Task: estimate the BEEF-vdW result for hexagonal Hf4ZnGaN2 in P-6m2, hexagonal ([11-20] axis strained uniaxially by +3%).
Answer: density of states within about 0.2 eV of the Fermi level 0.307 states/eV per atom

Task: estimate the vdW-DF2 result for Co2S in Cmcm (at 2 GPa).
Answer: density of states within about 0.2 eV of the Fermi level 1.181 states/eV per atom

Q: What does DFT-PBEsol give for MnPtGa2 in P4/mmm (remark: not the ground state)?
A: The density of states within about 0.2 eV of the Fermi level is 0.537 states/eV per atom, the mean Fermi velocity is 3.798 10⁵ m/s, the spin polarisation near the Fermi level is -41.13 %, the shear modulus (Hill average) is 49.11 GPa, the Young's modulus (Hill average) is 133.3 GPa and the elastic constant C11 is 271.0 GPa.

Task: estimate the DFT-PBEsol result for trigonal HfTaSi2C4 in P3m1, trigonal.
Answer: density of states within about 0.2 eV of the Fermi level 0.372 states/eV per atom

Q: What does MS1 give for orthorhombic NbSiC2 in Pmc21, orthorhombic?
A: The density of states within about 0.2 eV of the Fermi level is 0.383 states/eV per atom.

Task: estimate the DFT-HSE06 result for InGa2 in I4/mmm (+1% uniaxial strain along [100]) (remark: doubtful: the k-mesh, or the interpolation on it, may be too coarse).
Answer: density of states within about 0.2 eV of the Fermi level 0.311 states/eV per atom and mean Fermi velocity 13.16 10⁵ m/s

Task: estimate the DFT-PBEsol result for hexagonal Zr6GaP2 in P-62m, hexagonal (biaxial ε∥ = +1.5%, (0001) plane).
Answer: density of states within about 0.2 eV of the Fermi level 0.377 states/eV per atom, energy relative to the unstrained cell 6.369 meV/atom and mean in-plane stress, positive in tension 3.644 GPa

Q: What does HISS give for tetragonal ZrRu5Si4 in P4/mmm, tetragonal?
A: The density of states within about 0.2 eV of the Fermi level is 0.249 states/eV per atom.

Task: estimate the DFT-r2SCAN result for tetragonal LaRuCrSi2 in I-4m2, tetragonal.
Answer: density of states within about 0.2 eV of the Fermi level 0.437 states/eV per atom, spin polarisation near the Fermi level -1.51 %, shear modulus (Hill average) 70.24 GPa, Young's modulus (Hill average) 174.9 GPa, elastic constant C11 206.7 GPa and elastic constant C12 87.64 GPa

Q: What does DFT (LDA) give for orthorhombic Mg2Pt4B in Cmmm, orthorhombic (biaxial ε∥ = -1%, (001) plane)?
A: The density of states within about 0.2 eV of the Fermi level is 0.300 states/eV per atom.

Q: What does MVS give for CsKBi3 in Fmmm?
A: The density of states within about 0.2 eV of the Fermi level is 0.157 states/eV per atom.

Q: What does WC give for monoclinic La4Co2ZnCd2 in Pm, monoclinic (biaxially strained by +3% in the (001) plane, cell otherwise fixed)?
A: The density of states within about 0.2 eV of the Fermi level is 0.899 states/eV per atom.